According to rev-vdW-DF2, the surface reaction SiHN(C(CH3)(NCH3))(CH3)(ads) → Me-amd(ads) + SiH(ads) on Ru(10-11) (Me-amd: N,N'-dimethylacetamidinate) has a TS N···Si distance (bond cleavage) of 2.18 angstrom, a magnitude of the TS imaginary frequency with the slab atoms held fixed of 96 1/cm, a q_Bader(ads) at the TS of 0.08 e and a ΔZPE‡ (forward) of -0.01 eV.
At the rev-vdW-DF2 level, the elementary step SiHN(C(CH3)(NCH3))(CH3)* → SiH* + Me-amd* on CsCl-structured RuSi(110) with mixed Ru/Si termination (Me-amd: N,N'-dimethylacetamidinate) shows a TS N···Si distance (bond cleavage) of 2.71 angstrom, a magnitude of the TS imaginary frequency with the slab atoms held fixed of 47 1/cm, a q_Bader(ads) at the TS of -0.20 e and a ΔZPE‡ (forward) of -0.03 eV.
According to rev-vdW-DF2, SiI2N(CH3)2* dissociation to N(CH3)2* + SiI2* on Si-terminated TiSi2 (C54) (111) has a TS N···Si distance (bond cleavage) of 2.97 angstrom, a magnitude of the TS imaginary frequency with the slab atoms held fixed of 132 1/cm, a q_Bader(ads) at the TS of -0.89 e and a ΔZPE‡ (forward) of -0.05 eV.
According to rev-vdW-DF2, SiN(CH3)2* + H* → HN(CH3)2* + Si* on the silicon-terminated (111) surface of CoSi2 has a TS N···Si distance (bond cleavage) of 3.23 angstrom, a nitrogen-hydrogen distance in the activated complex (bond being formed) of 1.58 angstrom, a magnitude of the TS imaginary frequency with the slab atoms held fixed of 874 1/cm, a q_Bader(ads) at the TS of -0.32 e and a ΔZPE‡ (forward) of -0.10 eV.
According to rev-vdW-DF2, SiH3N(CH3)2* dissociation to N(CH3)2* + SiH3* on TaSi2(10-12)-Si (remark: the saddle has no imaginary mode on a rigid slab) has a TS N···Si distance (bond cleavage) of 2.57 angstrom, a q_Bader(ads) at the TS of -1.08 e and a ΔZPE‡ (forward) of -0.08 eV.
At the rev-vdW-DF2 level, the surface reaction SiIN(CH3)2_ads → N(CH3)2_ads + SiI_ads on tetragonal MoSi2(112), Si termination shows a TS N···Si distance (bond cleavage) of 2.43 angstrom, a magnitude of the TS imaginary frequency with the slab atoms held fixed of 44 1/cm, a q_Bader(ads) at the TS of -0.73 e and a ΔZPE‡ (forward) of -0.04 eV.
According to rev-vdW-DF2, *SiClN(C(CH3)(NCH3))(CH3) dissociation to *Me-amd + *SiCl on the Si termination of RhSi(011) (MnP-type cell with b < a < c) (Me-amd: N,N'-dimethylacetamidinate) has a TS N···Si distance (bond cleavage) of 2.58 angstrom, a magnitude of the TS imaginary frequency with the slab atoms held fixed of 55 1/cm, a q_Bader(ads) at the TS of -0.36 e and a ΔZPE‡ (forward) of -0.05 eV.
According to rev-vdW-DF2, the reaction Si(CH3)2(N(C(CH3)(NCH3))(CH3))* → Me-amd* + Si(CH3)2* on Ir(111) (Me-amd: N,N'-dimethylacetamidinate) has a TS N···Si distance (bond cleavage) of 2.43 angstrom, a magnitude of the TS imaginary frequency with the slab atoms held fixed of 48 1/cm, a q_Bader(ads) at the TS of 0.62 e and a ΔZPE‡ (forward) of -0.04 eV.